Computed values

Task: estimate the r2SCAN result for interstitial hydrogen near the GeO2/Ge(001) heterointerface (host a-GeO2, depth from interface 1: 5.0 Å, bonded neighbors: 1 O at q = +1, 1 O at q = -1) (remark: one site in one model; a metastable level in HSE06; includes a wider rearrangement of the stack; the H stays a proton, with its electrons on the stack's own atoms; not converged with the cell's size; the same calculation in HSE06 missed its lab check).
Answer: (0/-1) charge transition level above the Ge VBM 0.21 eV